First-principles data

Formula; Case; Theory; Remark; log10 of the molecular desorption rate constant in s⁻¹ at 150 °C; log10 of the molecular desorption rate constant in s⁻¹ at 250 °C; log10 of the molecular desorption rate constant in s⁻¹ at 350 °C
hydroxylated monoclinic HfO2(-111), with 2.3 terminal OH and 2.3 bridging OH per nm²; "tetrakis(dimethylamido)hafnium adsorbed on a full inhibitor layer of (dimethylamino)trimethylsilane (bound by SiMe3(NMe2) + H* → SiC3H9* + C2H7N; 3.1 per nm²), 1.31 nm² cell"; transition-state theory on optB88-vdW//r²SCAN+rVV10; "not checked against measurements; with estimated vibrations"; 9.7; 11.5; 12.7